Computed values

Formula  Symmetry  Theory  Remark  Result
FeRhO2(OH)2  R3m, #160  r2SCAN+rVV10  -  largest atomic moment 3.87 μB; magnetisation 0.00 T; lead of parallel spins over the best other order -58 meV per magnetic atom
La2Cu2O5  Pbam, #55  r2SCAN+U  -  largest atomic moment 0.59 μB; magnetisation 0.00 T; lead of parallel spins over the best other order -161 meV per magnetic atom
Ca3IrO6  R-3, #148  r2SCAN meta-GGA  -  largest atomic moment 1.21 μB; magnetisation 0.00 T; lead of parallel spins over the best other order -23 meV per magnetic atom
CuNb2O6  I222  r2SCAN meta-GGA  -  largest atomic moment 0.66 μB; magnetisation 0.00 T; lead of parallel spins over the best other order -6 meV per magnetic atom
Nb3V3O8  Pmn2_1, #31  r2SCAN+U  -  largest atomic moment 2.19 μB; magnetisation 0.00 T; lead of parallel spins over the best other order -140 meV per magnetic atom
Mn2PtO6  Pnnm, #58  r2SCAN+U  -  largest atomic moment 2.54 μB; magnetisation 0.00 T; lead of parallel spins over the best other order -25 meV per magnetic atom
Co4Ni4Pd  I4/mmm, #139  r2SCAN meta-GGA  -  largest atomic moment 2.02 μB; magnetisation 1.24 T; size of the spin polarisation at Fermi level 68 %; lead of parallel spins over the best other order 59 meV per magnetic atom
Na5NiO4  Pbca  r2SCAN meta-GGA  -  largest atomic moment 1.81 μB; magnetisation 0.00 T; lead of parallel spins over the best other order -6 meV per magnetic atom
FeRh15O24  R3, #146  r2SCAN+U  -  largest atomic moment 3.89 μB; magnetisation 0.00 T; lead of parallel spins over the best other order -5 meV per magnetic atom
K2LiVSi2  P-4m2, #115  LAK  the magnetic order is undecided  largest atomic moment 1.19 μB; magnetisation 0.00 T; size of the spin polarisation at Fermi level 0.00 %; lead of parallel spins over the best other order -5 meV per magnetic atom
Fe2VAl  I-4m2, #119  r2SCAN meta-GGA  -  largest atomic moment 2.71 μB; magnetisation 0.73 T; size of the spin polarisation at Fermi level 30 %
NiSnO3  R-3, #148  r2SCAN+rVV10  -  largest atomic moment 1.66 μB; magnetisation 0.00 T; lead of parallel spins over the best other order -4 meV per magnetic atom